DFT results

orthorhombic Pb2Sn4BeCdTe8 (space group Fmmm); PET-MAD-S 1.6 (machine-learned potential); formation energy from the elements -0.3 eV per atom
monoclinic intermetallic Ag3Rh3Ni6Al4 (space group Cm); MACE-MPA-0 (machine-learned potential); formation energy from the elements -0.3 eV per atom
tetragonal K2MgCl2I2 (space group I4/mmm); optB88-vdW; formation energy from the elements -2.2 eV per atom
V7Cr6 (space group R-3m); MACE-MPA-0 (machine-learned potential); formation energy from the elements 0.0 eV per atom
HgZn4S2Se3 (space group R3m); PBEsol; formation energy from the elements -0.6 eV per atom
Ba2BiTaO6 (space group C2/m); r²SCAN; formation energy from the elements -2.8 eV per atom
trigonal intermetallic CoAgCuAl5 (space group P3m1); MACE-MPA-0 (machine-learned potential); formation energy from the elements -0.2 eV per atom
SnSb3 (space group R-3m); r²SCAN; formation energy from the elements 0.0 eV per atom